{"formula": "Rh₂Sn", "sg": "Pnma, no. 62", "xc": "r2SCAN", "g(EF) [per eV per atom]": 0.55}
{"formula": "MnV(PO₄)₂", "sg": "P2₁/m, no. 11", "xc": "r2SCAN+U", "nearest-neighbour P–O distance [Å]": 1.49, "nearest-neighbour V–O distance [Å]": 1.80, "nearest-neighbour Mn–O distance [Å]": 2.03}